First-principles data

r2SCAN+D3(BJ)-ATM predicts that rhombohedral RbTlSe in R3m has a lowest optical phonon at the zone centre (negative if imaginary) of 66.05 cm⁻¹, a mean electronic relative permittivity of 5.415 and a long-wavelength refractive index (mean over directions) of 2.327.

AM05 gives cubic TiTa$_2$Ru in F-43m (at p = 9 GPa) (remark: without LO-TO splitting) a highest zone-center phonon frequency of 277 cm⁻¹.

rev-vdW-DF2 gives hexagonal MoN in P6$_3$/mmc (-2.4% isotropic strain within the (10-10) plane) a density of states within about 0.2 eV of the Fermi level of 0.383 states/eV per atom.

In the lab, unstrained Co2MnGa (L21, Fm-3m) shows an ordered moment of 3 μB (for Mn). PBEsol gives full-Heusler Co$_2$MnGa (-1% isotropic strain within the (111) plane) a density of states within about 0.2 eV of the Fermi level of 0.539 states/eV per atom, a mean Fermi velocity of 1.909 10⁵ m/s, a spin polarisation near the Fermi level of 77.69 %, a largest spin moment on one atom of 2.614 μB, an energy relative to the unstrained cell of 3.452 meV/atom and a mean in-plane stress, positive in tension of -5.092 GPa.

PBEsol predicts that tetragonal HfRuNiSi$_2$ in I-4m2 has an elastic constant C33 of 349.5 GPa, an elastic constant C44 of 93.10 GPa, a Poisson's ratio (Hill average) of 0.297, a longitudinal speed of sound in a polycrystal of 5.960 km/s, a transverse speed of sound in a polycrystal of 3.203 km/s and an elastic Debye temperature of 440.5 K.

r2SCAN predicts that rhombohedral BaTiO$_3$ (+1.6% isotropic strain within the (0001) plane) has an energy relative to the unstrained cell of 6.370 meV/atom and a mean in-plane stress, positive in tension of 4.706 GPa.

r2SCAN gives CdCoNiPb in F-43m (on the lattice of CdRhNiPb) a lowest optical phonon at the zone centre (negative if imaginary) of 107.8 cm⁻¹.

AM05 predicts that trigonal MgLaNi$_2$Bi$_2$ in P-3m1 has a volume of 21.0 Å³ per atom.